First-principles data

r2SCAN gives tantalum tungsten carbide (TaW2C2) (space group Cmcm, no. 63) a magnetic moment per atom of 0.0 Bohr magnetons per atom.
PBE predicts that lithium calcium osmium nitride (Li2CaOsN4) (space group I-42m, no. 121) has a magnetic moment per atom of 0.0 Bohr magnetons per atom.
PBE gives NaNbSe2 (space group P63/mmc) a magnetic moment per atom of 0.0 Bohr magnetons per atom.
r2SCAN predicts that Cs2NaMoF6 (space group P-6m2) has a magnetic moment per atom of 0.0 Bohr magnetons per atom.
r²SCANh predicts that lutetium tantalate (space group I41/a, no. 88) has a magnetic moment per atom of 0.0 Bohr magnetons per atom.
r²SCAN+U gives manganese vanadium fluoride (Mn2VF6) (space group R3, no. 146) a magnetic moment per atom of 0.8 Bohr magnetons per atom.
r2SCAN gives CoNi2Pt (space group P4/mmm) a magnetic moment per atom of 1.0 Bohr magnetons per atom.
PBE gives manganese cobalt tin silicide (Mn2Co4SnSi) (space group P4/mmm, no. 123) a magnetic moment per atom of 1.2 Bohr magnetons per atom.
r2SCAN predicts that Na2BaTa2O7 (space group I4mm) has a magnetic moment per atom of 0.0 Bohr magnetons per atom.
r2SCAN predicts that SrSiN2 (space group P21/c, no. 14) has a magnetic moment per atom of 0.0 Bohr magnetons per atom.
HSEsol predicts that rubidium thallium indium telluride (RbTlIn2Te4) (space group I422, no. 97) has a magnetic moment per atom of 0.0 Bohr magnetons per atom.
PBE gives titanium nickel gallium silicide (Ti3Ni3GaSi2) (space group P-62m, no. 189) a magnetic moment per atom of 0.0 Bohr magnetons per atom.
r2SCAN gives TiCoBi (space group F-43m) a magnetic moment per atom of 0.0 Bohr magnetons per atom.
r2SCAN gives LiYb2In3 (space group P-6m2) a magnetic moment per atom of 0.0 Bohr magnetons per atom.
r2SCAN predicts that CeBC (space group Cmcm, no. 63) has a magnetic moment per atom of 0.0 Bohr magnetons per atom.
r2SCAN predicts that NiFe5O6F2 (space group R-3m) has a magnetic moment per atom of 0.4 Bohr magnetons per atom.
r²SCAN+rVV10 gives (ClO2F)(ClF3) (space group P1, no. 1) a magnetic moment per atom of 0.0 Bohr magnetons per atom.
r²SCAN+rVV10 predicts that Ta3TeI4Br3 (space group P3m1) has a magnetic moment per atom of 0.0 Bohr magnetons per atom.
r2SCAN gives europium platinum hydride (EuPt5H3) (space group P6mm, no. 183) (remark: the magnetic order is undecided) a magnetic moment per atom of 0.0 Bohr magnetons per atom.
r2SCAN gives cesium potassium copper phosphide (CsKCuP) (space group Ama2, no. 40) a magnetic moment per atom of 0.0 Bohr magnetons per atom.
r2SCAN predicts that LiZn2GaO4 (space group Cmcm) has a magnetic moment per atom of 0.0 Bohr magnetons per atom.
r2SCAN gives CaYCdIn (space group F-43m) a magnetic moment per atom of 0.0 Bohr magnetons per atom.
r²SCAN+rVV10 predicts that potassium copper arsenide (K5CuAs2) (space group P63/mmc, no. 194) has a magnetic moment per atom of 0.0 Bohr magnetons per atom.
r²SCAN+U+rVV10 gives Na7V2O2Cl9 (space group Immm, no. 71) a magnetic moment per atom of 0.0 Bohr magnetons per atom.